Computed values

TaWSi4(100) in C2/m, 8.0-Å-thick slab by r²SCAN => work function 4.34 eV
NbSSe in P63mc, 2D sheet, 2 ML by PBE+D3(BJ) (remark: doubtful) => work function 5.85 eV
hexagonal NbSi2(0001), 8.8-Å-thick slab by GGA-PBE => work function 4.00 eV [observed: NbSi2 (P6222): work function = 4.18 eV (298 K)]
Sr3CrN3 in P63/m, (0001) surface, 7.9 Å film by GGA-PBE (remark: doubtful) => work function 2.61 eV
WMoSi4 in C2/m, (100) surface, 11.7 Å film by revPBE => work function 4.34 eV
C54-TiSi2(001), 4.2-Å-thick slab by LDA => work function 4.21 eV [observed: TiSi2 (Fddd): work function = 4 eV (approximate mid-value of reported values)]
WVS4 in C2/m, 2D sheet, 1-layer slab by PBE+D3(BJ) => work function 5.83 eV
SnGe in R-3m, (0001) surface, 21.2 Å film, hydrogen-capped by rVV10 => work function 4.69 eV